Hf$_{3}$ZnN (Cmcm), O$_{\mathrm{N}}$ center, 1 in 6
functional: r2SCAN
density of states N(E) averaged over approximately E$_{F}$ ± 0.4 eV: 0.537 states/eV per atom

Rb$_{2}$IrF$_{6}$ (P$\bar{3}$m1), neutral V$_{\mathrm{F}}$ center, 27-atom cell
functional: PBE
remark: doubtful
density of states N(E) averaged over approximately E$_{F}$ ± 0.4 eV: 0.415 states/eV per atom
spin polarization near the Fermi level: -61.58 %